First-principles data

With hybrid DFT (HSE06), we obtain for orthorhombic Ag2CrO4 a calculated electronic band gap of 2.39 eV. Measurements on Ag2CrO4 (Pnma) find a band gap of 1.75 eV.
Calculations on Ca3PtIn3Ge2 (space group P-62m) with DFT (r2SCAN) yield a ΔHf of -0.77 eV/atom.